First-principles data

Calculations on the reaction CH3C(C)CH* → CH3CCH* + C* on Al/Sc-terminated Al3Sc(111) with optB88-vdW//rev-vdW-DF2 (remark: not checked against measurements; an adsorbed atom has sunk below the surface) yield a reaction energy (each species adsorbed separately) of -0.14 eV.